First-principles data

formula; space group; functional; calculated least direct gap [eV]; calculated band gap with spin-orbit coupling [eV]
BeSc2GaZrN5; P3m1; DFT-HSE06; 2.89; 1.86